monoclinic Ge3Nb2Si3Zr (space group C2) was studied in AM05 (remark: doubtful: it includes the strain energy of another functional's geometry), where its formation energy per atom equals -0.59 eV/atom.